Simulation summary

Task: estimate the DFT (LDA) result for WSi(110) surface (space group P4/nmm) (thickness t = 11.2 Å).
Answer: work function 4.78 eV

Q: What does DFT-r2SCAN give for a (001) film of La2Au4Ag3 (about 7 Å thick (on the ordered crystal's own axes)) (remark: doubtful)?
A: The work function is 3.69 eV.